Crystal  System  Method  Remark  Result
CO adsorbed on the W(110)(2×1)-O surface with O in threefold hollows at 1/2 ML  molecular adsorption, coverage 0.88 nm⁻²  r2SCAN+rVV10  -  shortest C(adsorbate)-W(surface) bond length 2.01 Å; largest change in d(C–O) from the free to the adsorbed molecule 0.032 Å
amorphous oxide with a metal composition of In:Ga:Zn = 1:3:6  Ga atom (neighbours O at 1.82, 1.87, 1.92 and 2.06 Å; H at 1.71 Å; nearest metal Zn at 2.92 Å; 1.71 Å from the defect) at interstitial H (charge -1; as H on metal; nearest metals Ga at 1.7 Å, Zn at 1.8 Å, Ga at 2.2 Å, Ga at 2.6 Å and In at 3.5 Å)  r2SCAN ΔSCF  not checked against measurements; a learned potential made the glass; usually not the lowest form at this charge; without the cell's charged background, about 0.2 eV higher per unit of positive charge  Ga 2p core-level shift (CLS) from the mean Ga binding energy in the pristine film -0.39 eV
Ru(0001) with adsorbed NHNH  -  optB88-vdW//rev-vdW-DF2  the same calculation in rev-vdW-DF2 missed its lab check on binding energies  Gibbs free energy change on adsorption (harmonic) at 200 °C and 10 Pa -1.18 eV; Gibbs free energy change on adsorption (harmonic) at 300 °C and 10 Pa -0.92 eV; Gibbs free energy change on adsorption (harmonic) at 400 °C and 10 Pa -0.66 eV
α-cristobalite SiO2(101) with 4.9 single silanols per nm²  recoil ejection of Si(OH) from the surface, kick along the outward normal to the group Si(OH) as a whole, which has 3 Si-O bonds to the surface and whose Si lies 1.59 Å below the highest atom, 1.63 nm² cell at 0 K, one trajectory after a recoil of 25.19 eV  r2SCAN molecular dynamics  -  Si(OH) displacement along the outward normal at t = 58.25 fs 3.53 Å; Si(OH) displacement along the outward normal at t = 71.58 fs 4.02 Å; Si(OH) displacement along the outward normal at t = 86.33 fs 4.51 Å
the reaction CH2NH2* → CH2NH* + H* on Si-terminated MnP-type RhSi(011) (axes b < a < c)  -  harmonic transition-state theory on optB88-vdW//rev-vdW-DF2  the same calculation in rev-vdW-DF2 missed its lab check on barriers  log10 k_fwd (s⁻¹) at 200 °C 4.6; log10 k_fwd (s⁻¹) at 300 °C 6.0; log10 k_fwd (s⁻¹) at 400 °C 7.0; log10 of the backward rate constant in site⁻¹ s⁻¹ at 300 °C and unit coverages 6.4
Mn at the fcc Cu Σ13 (320)[001] symmetric tilt boundary  Γ = 1/0.69 atoms/nm²  DFT-PBEsol  only its sign in r2SCAN was checked against measurements  solute-induced change in the work of separation per solute atom in the Rice-Wang model, lowest-energy site on either fracture surface (negative = embrittling) 0.31 eV
Si dangling bond back-bonded to two Si and one O near the interface of the HfO2/SiO2/Si(001) stack  0.6 Å into the Si from interface 1, the upper (001) face of Si against SiO2, total charge +1, reaction: Si-H + H in a bond of the channel → bare Si + H2  r2SCAN + harmonic transition-state theory  one path at one site in one model; the reactants have a lower arrangement; only H's modes are counted; no tunnelling; the same calculation in HSE06 missed its lab check  forward H/D kinetic isotope effect at 125 °C 2.5; forward H/D kinetic isotope effect at 400 °C 1.8
β-Si3N4  Rh on the Si site, global-minimum configuration found for each charge state  DFT-r2SCAN  not checked against measurements  (+1/0) charge transition level above the VBM 0.72 eV; rate of change with pressure of ET − EV for the (+1/0) level 3 meV/GPa; pressure coefficient of EC − ε(+1/0) 11 meV/GPa
wurtzite-type AlN with calcium substituted on 16.7% and silicon on 16.7% of the cation sites  zero stress, one Al32Ca8Si8N48 special quasirandom structure (SQS), single-domain  r2SCAN+rVV10  functionals disagree widely  clamped-ion piezoelectric coefficient e33 -0.46 C/m2; internal-strain part of the piezoelectric stress constant e33 1.51 C/m2
gas-phase dissociative electron attachment e⁻ + MoO2Et → MoO2 + C2H5⁻  -  CCSD(T)//ωB97X-D3(BJ)  not checked against measurements; some of this molecule's thresholds have a large triples correction  reaction threshold energy from thermochemistry at 0 K 3.38 eV
amorphous In-Ga-Zn oxide (In:Ga:Zn = 3:1:2)  In atom (bonded to 5 O; 2.84 Å from the defect) at an O vacancy holding one H (charge -1; as H on metal; the missing O was bonded to 2 In and 2 Zn; nearest metals In at 1.3 Å, In at 1.7 Å, In at 2.8 Å, Zn at 3.8 Å and Ga at 3.8 Å)  DFT-r2SCAN  not checked against measurements; a learned potential made the glass; metals trap two of the electrons, and in HSE06 such forms are almost never as stable as charge +1; without the cell's charged background, about 0.2 eV higher per unit of positive charge; with the core hole its sign may differ  In 1s binding energy shift in the initial-state approximation, relative to the In mean in the pristine film 0.01 eV; initial-state In 1s core-level binding energy shift relative to the same atom in the defect-free structure 0.03 eV
gas-phase reaction RhH(PF3)4 → RhH(PF3)3 + PF3  -  a collision-limit estimate on CCSD(T)//PBE0-D3(BJ) with Lindemann falloff  not checked against measurements  upper bound on the rate constant as log10(k/s⁻¹), 300 °C, 100 Pa N2 6.6